First-principles data

- Cu4MgNb2Te8 (space group I-42m): strained cells' levels (r2SCAN, without spin-orbit coupling) hole deformation potential 0.7 eV
- digallium pentatelluride (Ga2Te5) (space group P4/nnc), temperature: 600, bands: hse06, carriers: holes, doping: 19: strained cells' levels (r2SCAN, without spin-orbit coupling) hole deformation potential 2.4 eV
- chalcopyrite BeSnAs2: strained cells' levels (r2SCAN, without spin-orbit coupling) hole deformation potential 2.2 eV
- Cu2TiTe3 (space group Pmmn), temperature: 600, bands: hse06, carriers: holes, doping: 19: strained cells' levels (r2SCAN, without spin-orbit coupling) hole deformation potential 2.2 eV
- InWO4 (space group C2/m), temperature: 600, bands: hse06, carriers: holes, doping: 19: strained cells' levels (r2SCAN, without spin-orbit coupling) hole deformation potential 2.1 eV
- Cu2HgSiTe4 (space group Pmn2_1): strained cells' levels (r2SCAN, without spin-orbit coupling) hole deformation potential 2.5 eV
- CsAg3S2 (space group P-3m1), temperature: 900, bands: hse06, carriers: holes, doping: 19: strained cells' levels (r2SCAN, without spin-orbit coupling) hole deformation potential 1.2 eV
- Ca3AlSb3 (space group Pnma): strained cells' levels (r2SCAN, without spin-orbit coupling) hole deformation potential 2.4 eV
- Se5S (space group C2), temperature: 600, bands: hse06, carriers: holes, doping: 19: strained cells' levels (r2SCAN, without spin-orbit coupling) hole deformation potential 1.4 eV
- SnGe4Te5 (space group R3m), temperature: 600, bands: hse06, carriers: holes, doping: 19: strained cells' levels (r2SCAN, without spin-orbit coupling) hole deformation potential 4.1 eV
- PbSn2GeTe4 (space group Pm): strained cells' levels (r2SCAN, without spin-orbit coupling) hole deformation potential 3.2 eV
- RaTaNbSe4 (space group Pbcm), temperature: 600, bands: hse06, carriers: holes, doping: 19: strained cells' levels (r2SCAN, without spin-orbit coupling) hole deformation potential 2.3 eV
- TlSe-type thallium indium disulfide, temperature: 600, bands: hse06, carriers: holes, doping: 19: strained cells' levels (r2SCAN, without spin-orbit coupling) hole deformation potential 4.0 eV
- Tl2CuCdScTe4 (space group C2/m): strained cells' levels (r2SCAN, without spin-orbit coupling) hole deformation potential 1.4 eV
- magnesium bismuthide (Mg3Bi2) (space group I-42d), temperature: 900, bands: hse06, carriers: holes, doping: 19: strained cells' levels (r2SCAN, without spin-orbit coupling) hole deformation potential 1.6 eV
- Cd4SbP3 (space group Pc), temperature: 600, bands: hse06, carriers: holes, doping: 19: strained cells' levels (r2SCAN, without spin-orbit coupling) hole deformation potential 1.2 eV
- Ag4WO5 (space group I-4), temperature: 600, bands: hse06, carriers: holes, doping: 19: strained cells' levels (r2SCAN, without spin-orbit coupling) hole deformation potential 3.0 eV
- MgZnSb4 (space group F222), temperature: 600, bands: hse06, carriers: holes, doping: 19: strained cells' levels (r2SCAN, without spin-orbit coupling) hole deformation potential 1.8 eV
- AgCuZnSiTe4 (space group I-4), temperature: 900, bands: hse06, carriers: holes, doping: 19: strained cells' levels (r2SCAN, without spin-orbit coupling) hole deformation potential 2.4 eV
- Mg3Cd5Se16 (space group R-3), temperature: 600, bands: hse06, carriers: holes, doping: 19: strained cells' levels (r2SCAN, without spin-orbit coupling) hole deformation potential 1.1 eV
- Na3HTe (space group Pnma): strained cells' levels (r2SCAN, without spin-orbit coupling) hole deformation potential 1.1 eV
- AgCu3O2 (space group I4_132), temperature: 600, bands: hse06, carriers: holes, doping: 19: strained cells' levels (r2SCAN, without spin-orbit coupling) hole deformation potential 3.4 eV
- InGa4AlN6 (space group Pmm2), temperature: 300, bands: hse06, carriers: holes, doping: 19: strained cells' levels (r2SCAN, without spin-orbit coupling) hole deformation potential 2.9 eV
- PtGeTe (space group Pca2_1), temperature: 600, bands: hse06, carriers: holes, doping: 19: strained cells' levels (r2SCAN, without spin-orbit coupling) hole deformation potential 2.2 eV